Calculated properties

| crystal | symmetry | theory | remark | result |
|---|---|---|---|---|
| Zr10Ga6C | P-31m, #162 | r2SCAN meta-GGA | - | density of states at the Fermi level 0.75 per eV per atom |
| Rh6CuZn | C2/m, #12 | r2SCAN meta-GGA | - | intensity reflection coefficient at 450 nm 72 %; intensity reflection coefficient at 550 nm 76 %; intensity reflection coefficient at 633 nm 76 %; intensity reflection coefficient at 650 nm 76 % |
| Y6NiIn2 | P-62m, #189 | r2SCAN meta-GGA | - | plasma frequency 2.69 eV; r.m.s. Fermi speed 3.19 ×10⁵ m/s; electrical resistivity times electron MFP 25.1 ×10⁻¹⁶ Ω m²; lowest Drude plasma frequency 1.53 eV; max. plasma freq. 4.13 eV; resistivity–mean free path product along the best axis 11.6 ×10⁻¹⁶ Ω m² |
| SrRu2GeP | I4mm, #107 | r2SCAN meta-GGA | metallic, and in good metals electrons carry most of the heat | Wiedemann–Franz electronic thermal conductivity at 300 K 32 W/(m·K); bulk/shear modulus ratio 1.37; longitudinal acoustic velocity 4.89 km/s; transverse speed of sound 2.98 km/s; vm 3.29 km/s; Debye temperature TD 371 K; minimum lattice thermal conductivity 0.87 W/(m·K) |
| RbLiSnAs2 | C2/m, #12 | r²SCAN with spin–orbit coupling | - | spin-splitting energy ΔE (VB) 0.00 meV; k-linear spin-splitting coefficient of the valence band 0.00 eV Å; spin splitting of the conduction band 0.00 meV; spin-splitting parameter α of the conduction band 0.00 eV Å |
| Sc4SiSe3 | P2/c | r2SCAN meta-GGA | - | volume per atom 20.5 Å^3/atom |
| ZrAgB | Cmcm | r2SCAN meta-GGA | - | plasma frequency 3.78 eV; r.m.s. Fermi speed 5.21 ×10⁵ m/s; electrical resistivity times electron MFP 18.9 ×10⁻¹⁶ Ω m²; lowest Drude plasma frequency 2.12 eV; max. plasma freq. 4.66 eV; resistivity–mean free path product along the best axis 12.3 ×10⁻¹⁶ Ω m² |
| Ra2NBr | R-3m, #166 | r²SCAN+rVV10 | - | electron effective mass 0.25 m₀ |